Simulation summary

Ga5N4Sb (R3m) by PET-MAD-S 1.6 (machine-learned potential) → lowest optical phonon at the zone centre (negative if imaginary) 37.89 cm⁻¹
CrMnPd6 (P4/mmm) by PET-OMat-S (machine-learned potential) → shear modulus (Hill average) 58.16 GPa, Young's modulus (Hill average) 151.5 GPa, elastic constant C11 169.3 GPa, elastic constant C12 106.5 GPa, elastic constant C13 106.2 GPa, elastic constant C33 173.1 GPa
ZrHf3S4Se4 (#164), lattice parameters set to Hf3TiS4Se4 values by r2SCAN+D3(BJ) → mean distance to the nearest neighbour 2.592 Å, mean distance from the Zr site to its 6 nearest neighbours 2.657 Å
W2Cu5Pt7Au2 (I-42m), on the lattice of W2Cu5Pt7Ni2 by r²SCAN → theoretical band gap 0.00 eV
TaGe2 (P4/nmm) by PET-OMat-S (machine-learned potential) → energy of formation -0.15 eV per atom
NiPt2RuMo4 (#38) by GGA-PBEsol → volume 14.3 Å³ per atom
TaCo2Al (Fm-3m), +1% biaxial strain in the (110) plane by vdW-DF-cx → net moment 0.43 μB per atom [observed: unstrained TaCo2Al (L2_1, Fm-3m): saturation moment per atom 0.375 μB]
LaCsS2 (#166), (11-20)-plane biaxial strain: +1.6% by LDA (VWN) → theoretical band gap 2.28 eV
MnF6 (#148) by GGA-PBEsol → net moment 0.14 μB per atom
GaBiSeO6 (#149) by PET-OMAD-S+D3(BJ) (machine-learned potential) → bulk modulus 153 GPa
MnFe4Co4Ni (P4mm), +3% uniaxial strain along [110] by GGA-PBEsol → lattice constant a 2.471 Å, lattice constant c 17.39 Å, density 8.960 g/cm³, mean distance to the nearest neighbour 2.424 Å, shortest distance from Ni to its first shell of neighbours 2.442 Å, longest distance from Ni to its first shell of neighbours 2.523 Å
lithium orthoantimonate (#12) by GW (G0W0@r2SCAN) → theoretical smallest direct gap 5.194 eV
Al4Ga3InSe8 (#156) by DFT-LDA → theoretical band gap 0.89 eV
Ga2AlB2N5 (R3m) by GGA-PBEsol → mean electron mass 0.42 electron masses
HAlTeO5 (#15) by HSE → theoretical band gap 3.63 eV
Al8As3Sb5 (#160), R3m ordered phase, 12% dissimilar pairs by MACE-MPA-0 (machine-learned potential) → volume 27.3 Å³ per atom